Computed values

TPSS run on PbSnSeTe (R3m) finished: calculated smallest direct gap = 0.224 eV
GW (G0W0 from PBE) run on vacancy-ordered double perovskite cesium hexachlorotellurate finished: calculated smallest direct gap = 4.532 eV
r2SCAN+rVV10 run on Ba2SrCaTi4O12 (I4/mmm), -1% biaxial strain in the (110) plane finished: calculated smallest direct gap = 2.298 eV
SCAN run on Mg₂PCl (P3m1) finished: calculated smallest direct gap = 2.351 eV